We ran rVV10 on C7H8N4Te (No. 4) (under an applied pressure of 3 GPa) and found that its m_h* (harmonic average over directions) is 1.619 m_e.